When NbAsP (space group C2/m) is calculated with DFT (PBEsol), the bulk modulus is 149 GPa.
When Hg2MgS4Zn (space group #160) is calculated with PET-OMAD-S (machine-learned potential), the bulk modulus is 61 GPa.
We ran SevenNet-0 (machine-learned potential) on AsCMgSc2 (space group #123) and found that its bulk modulus is 95 GPa.
We ran SevenNet-l3i5 (machine-learned potential) on MgSm2Y (space group #99) and found that its bulk modulus is 43 GPa.